Task: estimate the GGA-PBEsol result for Ce6SiO12 in R-3.
Answer: ΔEf -3.28 eV/atom

Q: What does r2SCAN+rVV10 give for LiGa3As2Te2 in F-43m?
A: The ΔEf is -0.48 eV/atom.

Task: estimate the r2SCAN+rVV10 result for CsSi9P3 in Pmmn.
Answer: ΔEf -0.19 eV/atom

Task: estimate the r²SCAN result for Ti2RuAu2 in I4/mmm.
Answer: ΔEf -0.52 eV/atom

Q: What does r2SCAN+rVV10 give for SrAu2F8 in I-4?
A: The ΔEf is -2.10 eV/atom.

Task: estimate the r2SCAN+U result for LiNd3CuHf(SO4)4(TeO3)4 in P1.
Answer: ΔEf -2.13 eV/atom

Task: estimate the r²SCAN result for CoNi4 in I4/m.
Answer: ΔEf 0.01 eV/atom

Task: estimate the r²SCAN result for Mg5Al3 in P6_3/mcm.
Answer: ΔEf 0.07 eV/atom

Task: estimate the r²SCAN result for Ag4InNbS6 in P3.
Answer: ΔEf -0.49 eV/atom

Task: estimate the r²SCAN result for AcAsS in C2/m.
Answer: ΔEf -1.90 eV/atom

Q: What does r²SCAN give for AgFeS2 in Pna2_1?
A: The ΔEf is -0.44 eV/atom.

Q: What does BEEF-vdW give for Ca3Pd12Ag in Im-3m?
A: The ΔEf is -0.41 eV/atom.

Task: estimate the r²SCAN result for Re4OsN in P-6m2.
Answer: ΔEf -0.10 eV/atom

Task: estimate the r2SCAN+rVV10 result for Pt3Rh6Se16 in P2/m.
Answer: ΔEf -0.37 eV/atom

Q: What does r²SCAN give for La2N3H3 in Fddd?
A: The ΔEf is -0.99 eV/atom.

Task: estimate the r²SCAN result for BaSnO3 in R-3.
Answer: ΔEf -2.35 eV/atom

Q: What does r²SCAN give for Mg2Sc2Zr6C3N7 in Pmmm?
A: The ΔEf is -1.58 eV/atom.

Task: estimate the r2SCAN+rVV10 result for chalcopyrite AgInS2 in I-42d.
Answer: ΔEf -0.55 eV/atom

Q: What does r2SCAN+rVV10 give for LiTlCu2Cd2In2S8 in Pmm2?
A: The ΔEf is -0.69 eV/atom.

Q: What does r2SCAN+U give for Y3NiAlO7 in P6_3?
A: The ΔEf is -3.34 eV/atom.

Q: What does r²SCAN give for Mg3Zn5Pt4O16 in Cm?
A: The ΔEf is -1.52 eV/atom.

Task: estimate the r²SCAN result for KNdW2O8 in I-4.
Answer: ΔEf -2.73 eV/atom

Task: estimate the r²SCAN result for Sn4Nb8W5O39 in P4.
Answer: ΔEf -2.47 eV/atom

Task: estimate the r²SCAN result for rock-salt LaAs in Fm-3m.
Answer: ΔEf -1.84 eV/atom
Measurements on LaAs (Fm-3m) find a formation enthalpy of -73 kcal/mol (NaCl structure).